formula; symmetry; functional; remark; energy of mixing from MgZnSn2O6 and MgZnSi2O6 in the R3 structure [meV/atom]
MgZnSnSiO6; R3; WC; doubtful: it includes the strain energy of another functional's geometry; 31.68